Computed values

Crystal  Space group  System  Method  Result
ordered RuGe0.75Si0.25  R3  -1% biaxial strain in the (11-20) plane  PET-MAD-S 1.6 (machine-learned potential)  energy difference ΔE with respect to the unstrained lattice 2.619 meV per atom; mean in-plane stress σ∥ (positive = tensile) -3.008 GPa
WS2  P63/mmc  +2.4% biaxial strain in the (0001) plane  GFN1-xTB (tight binding)  energy difference ΔE with respect to the unstrained lattice 13.96 meV per atom; mean in-plane stress σ∥ (positive = tensile) 5.250 GPa
Sn3TiS8  R-3m  +2% uniaxial strain along [11-20]  PBEsol  energy difference ΔE with respect to the unstrained lattice 1.374 meV per atom; uniaxial stress σ (positive in tension) 1.135 GPa
Co6TaTi  P4/mmm  +3.6% uniaxial strain along [100], other dimensions held  EAM (force field)  energy difference ΔE with respect to the unstrained lattice 11.12 meV per atom; uniaxial stress σ (positive in tension) 7.604 GPa